DFT results

[GGA-PBEsol] Bi2Ca5O2 in #123: calculated direct band gap = 0.586 eV
[mBJ] ZnAg2Zr2F14 in #12: calculated direct band gap = 0.966 eV
[HSE] Rb2TlPO4 in Imm2: absorption edge at α = 10 μm⁻¹ = 5.284 eV, optical reflectivity at a wavelength of 589 nm = 6.861 %, index of refraction at 589 nm = 1.710, Im(ñ) at 589 nm = 0.000, index of refraction at 193 nm = 2.141, Im(ñ) at 193 nm = 0.600
[mBEEF] Ni4PdPtFe2 in #123: electronic density of states near the Fermi level (within about 0.2 eV) = 0.572 states/eV per atom, spin polarisation in the vicinity of the Fermi level = -55.33 %, largest atomic spin magnetic moment = 3.316 μB
[GGA-PBEsol] HfTaTi2O8 in C2/m, +4.5% biaxial strain in the (001) plane: V/N = 12 Å^3/atom
[Tersoff (force field)] CSi5 in #21, under biaxial strain of +4.5% in the (010) plane: V/N = 17 Å^3/atom
[SevenNet-l3i5 (machine-learned potential)] Nb5Te4 in I4/m, +3.38% shear strain between [001] and [100]: energy difference ΔE with respect to the unstrained lattice = 3.666 meV atom⁻¹, shear stress σs = 1.552 GPa
[r²SCAN] W5TaTi2 in #131: V/N = 16 Å^3/atom
[PET-MAD-S 1.6+D3(BJ) (machine-learned potential)] C20F14N4 in #2, at 3 GPa: V/N = 11 Å^3/atom
[r²SCAN] Ru3Hf5 in #123: V/N = 18 Å^3/atom
[GGA-PBEsol] Cr5Mn in #65: magnetic moment = 0.0 μB/atom
[rMS-RPBEl] Cu4CoW in #216: magnetic moment = 0.2 μB/atom